DFT results

We ran TASK on monoclinic Si2C3 (space group C2/m, No. 12) (+2% uniaxial strain along [100]) and found that its hole conductivity effective mass (directional harmonic mean) is 0.391 m0.
We ran LDA on tetragonal Sn2LaBaO6 (space group P4/mmm, No. 123) (remark: doubtful: it includes the strain energy of another functional's geometry) and found that its ΔEf is -2.6 eV per atom.
We ran PBEsol on In4Ga2P3As3 (space group P3m1) and found that its calculated band gap is 0.0 eV.
When Mg5ZnS4Te2 (space group P3m1) is calculated with PBEsol, the bulk modulus K is 50 GPa.
When orthorhombic CdUO4 (space group Cmmm, No. 65) (+0.8% uniaxial strain along [001]) is calculated with r2SCAN, the calculated band gap is 2.2 eV.
We ran r2SCAN on rock-salt GaAs (space group Fm-3m) and found that its ΔEf is 0.0 eV per atom. In experiments on GaAs (F-43m), the formation enthalpy is -17 kcal/mol (298 K).
We ran mBEEF on Sb3Te4 (space group R-3m) (at 3 GPa) and found that its average DOS within approximately ±0.2 eV of the Fermi level is 0.474 states/eV per atom.
We ran HSE06+D3(BJ) on orthorhombic ReVSn2S8 (space group Imm2, No. 44) (remark: doubtful) and found that its calculated band gap is 0.4 eV.
When trigonal CoV2 (space group P-3m1, No. 164) is calculated with PET-OMat-S (machine-learned potential), the lowest ω_opt(Γ) (< 0 if imaginary) is 149.7 cm⁻¹.
When tetragonal AlLiPdSc (space group I-4m2, No. 119) is calculated with HSE06, the volume per atom is 16 Å^3/atom.
We ran MACE-MPA-0 (machine-learned potential) on orthorhombic NiPt4Mn3 (space group Cmmm, No. 65) (+3.6% uniaxial strain along [100], other dimensions held) and found that its E_strained − E_unstrained is 12.12 meV atom⁻¹ and its uniaxial stress (tension positive) is 6.942 GPa.
When tetragonal Sn4PdPt (space group P4/mmm, No. 123) is calculated with PBEsol, the average DOS within approximately ±0.2 eV of the Fermi level is 0.359 states/eV per atom.
We ran SevenNet-l3i5 (machine-learned potential) on monoclinic bismuth niobate (space group C2/c, No. 15) (-1.5% biaxial strain in the (010) plane) and found that its E_strained − E_unstrained is 4.495 meV atom⁻¹ and its average in-plane stress (tensile positive) is -3.560 GPa.
When monoclinic SnGe5 (space group P2_1/m, No. 11) is calculated with TM, the average DOS within approximately ±0.4 eV of the Fermi level is 0.061 states/eV per atom.
We ran PET-OMAD-S+D3(BJ) (machine-learned potential) on orthorhombic InYS3 (space group Cmc2_1, No. 36) and found that its bulk modulus K is 40 GPa.
We ran PBEsol+DMFT on rhombohedral Co8TiY3 (space group R3m, No. 160) and found that its maximum dynamically screened moment of a d shell in the paramagnetic state is 0.403 μB, its maximum short-time (τ = 0) d-shell moment is 1.656 μB and its mass enhancement m*/m is 1.615.
When cubic CoCa8 (space group Fm-3m, No. 225) (+1.5% uniaxial strain along [110], other dimensions held) is calculated with r2SCAN, the average distance from each atom to its closest neighbor is 2.984 angstrom, the minimum first-shell coordination distance d_min of Ca is 2.707 angstrom and the largest Ca–ligand distance in the first coordination shell is 3.999 angstrom.
When hexagonal CuAu2Co2Sb (space group P-6m2, No. 187) is calculated with PBEsol+DMFT, the maximum dynamically screened moment of a d shell in the paramagnetic state is 1.027 μB, the maximum short-time (τ = 0) d-shell moment is 1.616 μB and the mass enhancement m*/m is 2.296.
We ran PBEsol+DMFT on cubic InNb15 (space group Pm-3m, No. 221) and found that its maximum dynamically screened moment of a d shell in the paramagnetic state is 0.133 μB, its maximum short-time (τ = 0) d-shell moment is 1.750 μB and its mass enhancement m*/m is 1.118.
When rhombohedral zinc nitride (space group R-3c, No. 167) is calculated with LDA, the average DOS within approximately ±0.2 eV of the Fermi level is 0.045 states/eV per atom.
We ran r2SCAN on tetragonal Au6PdMg (space group I4/mmm, No. 139) (-1.6% biaxial strain in the (001) plane) and found that its strain perpendicular to the (001) plane is 2.643 %.
When tetragonal NiRh4Ti3 (space group P4/mmm, No. 123) is calculated with WC (remark: doubtful: the average over energy may be far from the value at the Fermi level itself, and can even change the other way), the average DOS within approximately ±0.2 eV of the Fermi level is 0.564 states/eV per atom.
When rhombohedral Cd2Pb3S5 (space group R3m, No. 160) is calculated with rev-vdW-DF2, the calculated direct band gap is 1.085 eV.
We ran SevenNet-0 (machine-learned potential) on tetragonal Bi2Ti2Sr2OF2 (space group I4/mmm, No. 139) and found that its ΔEf is -2.1 eV per atom.